Computed values

PBE run on MnCo4Ni3 [P-4m2] finished: lattice constant a = 3.554 Å, cell parameter along the c axis = 7.050 Å, ρ = 8.705 g/cc, mean nearest-neighbour distance = 2.478 Å, minimum first-shell distance around Mn = 2.513 Å, distance from Mn to its farthest first-shell neighbor = 2.542 Å
PBE run on monoclinic LaLu2O6Y [Pm, No. 6] finished: electron band mass = 0.56 m0
PBEsol run on tetragonal GaN4Sc2Y [P4mm, No. 99] finished: electron band mass = 0.46 m0
PBEsol run on tetragonal La2PbS4 [I-42d, No. 122], -2.4% biaxial strain in the (110) plane, other dimensions held finished: mean nearest-neighbour distance = 2.855 Å, minimum first-shell distance around La = 2.836 Å, distance from La to its farthest first-shell neighbor = 3.108 Å
PBEsol run on tetragonal Mo2Ru [I4/mmm, No. 139] finished: ρ = 10.96 g/cc, mean nearest-neighbour distance = 2.701 Å, lattice constant a = 2.718 Å, cell parameter along the c axis = 12.01 Å, mean Ru-site bond distance (CN = 8) = 2.701 Å
PBEsol run on GeSi3O8 [C2], +1.6% uniaxial strain along [010], other dimensions held finished: calculated Eg (direct) = 4.585 eV
r2SCAN run on SnGe2 [P3m1] finished: volume per atom = 26.9 Å³/atom
HSE06@PBE run on monoclinic BaCClNTe [P21/m, No. 11] finished: calculated band gap = 3.50 eV
PBE run on monoclinic C3Hf4N3Zr2 [Cm, No. 8] finished: lattice constant a = 16.97 Å, unit-cell edge length b = 3.270 Å, cell parameter along the c axis = 5.664 Å, ρ = 10.92 g/cc, mean nearest-neighbour distance = 2.278 Å, conventional unit cell angle β = 109.5 °
HSE06@PBE run on monoclinic hafnium silicate (HfSiO4) [P2, No. 3] finished: calculated Eg (direct) = 6.405 eV
r2SCAN run on rhombohedral GaInO6Y2 [R3, No. 146], at 16 GPa finished: ΔV/V0 = -8.086 %
PW91 run on rhombohedral CoGe2Si2Zr [R3m, No. 160] finished: mean density of states in a window of roughly ±0.2 eV centred on EF = 0.313 states/eV per atom
GFN1-xTB (tight binding) run on hexagonal diamond Si [P63/mmc] finished: lowest q = 0 optical phonon frequency ν_opt (minus sign if imaginary) = 90.35 cm-1
vdW-DF-C09 run on SSeZr, free-standing 2D crystal, -1.6% biaxial strain in its plane (remark: doubtful) finished: E_vac − E_VBM = 5.59 eV
PBE+U run on orthorhombic C3CrEu [Pmma, No. 51] finished: maximum site-projected spin moment = 6.680 μ_B
PBEsol run on monoclinic Al2AsGa2P3 [Pm, No. 6] finished: electron band mass = 0.31 m0
LDA run on tetragonal Cd5S2Se2Te [I-4m2, No. 119], +1.5% biaxial strain in the (100) plane (remark: doubtful: the gap is so narrow that the bands may be crossed or inverted) finished: calculated Eg (direct) = 0.112 eV
PET-OMat-S (machine-learned potential) run on cubic PtSiV [F-43m, No. 216], on the lattice of VCoSi finished: G_Hill = 34.09 GPa, VRH Young's modulus = 99.53 GPa, C11 = 437.1 GPa, C12 = 401.7 GPa, C44 = 52.81 GPa
PBEsol run on tetragonal GaN2O8Sc [P-4, No. 81] (remark: doubtful) finished: reciprocal of the direction-averaged inverse hole effective mass = 5.792 m0
r2SCAN run on trigonal AlGa5Sb6 [P3m1, No. 156], at 4.5 GPa finished: ΔV/V0 = -6.806 %
MACE-MPA-0 (machine-learned potential) run on monoclinic CuO8SbSe2 [Pm, No. 6] finished: G_Hill = 14.63 GPa, VRH Young's modulus = 37.47 GPa, VRH Poisson's ratio = 0.281, polycrystalline longitudinal elastic wave velocity vl = 3.415 km/s, polycrystalline shear wave velocity = 1.886 km/s, ΘD (elastic) = 249.1 K
PBE run on tetragonal HZO (HfZrO4) [P-4m2, No. 115], -0.8% biaxial strain in the (001) plane finished: volume per atom = 11.1 Å³/atom
PBE run on hexagonal GeInNaS4 [P63, No. 173], at 2 GPa finished: calculated Eg (direct) = 1.393 eV
PBEsol run on monoclinic CdCu2O4Sn [C2/m, No. 12], +1.5% biaxial strain in the (001) plane, other dimensions held finished: strain energy = 5.878 meV/atom, average in-plane stress (σxx + σyy)/2 (tensile > 0) = 4.660 GPa
PBE run on tetragonal GeO8SiSn2 [I-4, No. 82] finished: electron band mass = 0.19 m0
PET-OMat-S (machine-learned potential) run on zinc-blende iron mononitride, +0.5% biaxial strain in the (001) plane (remark: without LO-TO splitting) finished: highest optical phonon frequency at Γ = 609 cm-1
MACE-MPA-0 (machine-learned potential) run on tetragonal BaCaO6Ti2 [P4mm, No. 99] finished: lowest q = 0 optical phonon frequency ν_opt (minus sign if imaginary) = 25.60 cm-1
PBE run on Ti10Ge5Si [Amm2], +3% biaxial strain in the (100) plane finished: mean density of states in a window of roughly ±0.4 eV centred on EF = 0.720 states/eV per atom
PBEsol run on orthorhombic barium orthogermanate (Ba2GeO4) [Pnma, No. 62], on the lattice of Ba2SiO4 finished: calculated band gap = 4.46 eV
PBE run on cubic CoIrMo6 [Pm-3, No. 200], -0.75% biaxial strain in the (111) plane finished: mean density of states in a window of roughly ±0.2 eV centred on EF = 1.224 states/eV per atom, spin polarisation in the vicinity of the Fermi level = -11.35 %, maximum site-projected spin moment = 1.158 μ_B, strain energy = 2.020 meV/atom, average in-plane stress (σxx + σyy)/2 (tensile > 0) = -2.688 GPa
LDA run on trigonal CrN6Nb4Ta [P3m1, No. 156], +1.6% uniaxial strain along [11-20] finished: mean density of states in a window of roughly ±0.4 eV centred on EF = 0.314 states/eV per atom
LAK run on Li2YBiS4 [C2/m] finished: calculated Eg (direct) = 3.073 eV